Computed values

Crystal	Symmetry	Case	Method	Result
WTe2	-	sheet	SCAN	in-plane ⟨Y_2D⟩ 94.23 N/m
ordered Ge0.5Si2.5N4	R-3m	-	GGA-PBE	calculated E_g^dir 2.514 eV